Q: What does r2SCAN meta-GGA give for LiAmTi2O6 (Pmc21, orthorhombic)?
A: The shortest Ti–O bond length is 1.83 Å, the shortest Li–O bond length is 2.06 Å and the shortest Am–O bond length is 2.34 Å.

Task: estimate the r²SCAN+rVV10 result for RbTaS3 (P21/m).
Answer: shortest Ta–S bond length 2.21 Å and shortest Rb–S bond length 3.39 Å